At the PBEsol ΔSCF on r²SCAN geometries level, Tc replacing Si in zinc-blende Si0.5Ge0.5 (an ordered alloy, charge -1, atom: Si with 4 Ge at 2.40 Å, 3.9 Å from the defect) (remark: such values missed their lab check; one k-point can split like atoms by about 0.3 eV; the frozen core may make Si's shifts 10 to 20% too large) shows a Si 2p BE shift vs. pristine crystal of -0.35 eV.